{"formula": "K3Th2NpN6", "sg": "C2/m", "xc": "DFT-r2SCAN", "per-atom electron population of the occupied K(3p) states": 6.0, "potassium 3p band centre (filled states only, valence band top at zero) [eV]": -14.24, "per-atom electron population of the occupied Th(6d) states": 1.8, "thorium 6d band centre (filled states only, valence band top at zero) [eV]": -2.31, "per-atom electron population of the occupied Th(5f) states": 0.7, "thorium 5f band centre (filled states only, valence band top at zero) [eV]": -1.33}
{"formula": "AuSb2Sm", "sg": "No. 129", "xc": "r2SCAN+rVV10", "per-atom electron population of the occupied Sb(5p) states": 3.5, "Sb 5p-band center vs. EF (occupied states) [eV]": -3.08}
{"formula": "IrRh2Y4", "sg": "No. 166", "case": "Ir-193 Moessbauer spectrometry", "xc": "DFT-r2SCAN", "δ(Ir) relative to metallic Ir [mm/s]": 1.57}
{"formula": "AlAu6Mg5", "sg": "No. 71", "xc": "DFT-r2SCAN", "⟨V_Bader⟩(Mg) [Å^3]": 5.7, "⟨V_Bader⟩(Au) [Å^3]": 28.5, "⟨V_Bader⟩(Al) [Å^3]": 7.5}
{"formula": "InRh5Sc2", "sg": "No. 55", "xc": "DFT-r2SCAN", "formation energy [eV atom⁻¹]": -0.74}
{"formula": "CrB-type SrSi", "sg": "Cmcm", "xc": "DFT-r2SCAN", "CIELAB lightness": 69, "color coordinate a*": -6, "b*": 2, "CIELAB chroma C*": 6}
{"formula": "K2InVCl6", "sg": "P-1", "xc": "r2SCAN+U+rVV10", "hole effective mass mh* at 7° from [100] [m_0]": 0.57, "hole effective mass mh* at 26° from the (001) normal [m_0]": 1.3, "effective hole mass at 10 degrees from the direction perpendicular to the a–c plane [m_0]": 1.5}
{"formula": "Bi2O3", "sg": "No. 60", "xc": "r2SCAN+rVV10", "remark": "elastically unstable", "C44 [GPa]": 45.8, "C55 [GPa]": 1.1, "C66 [GPa]": -1.6}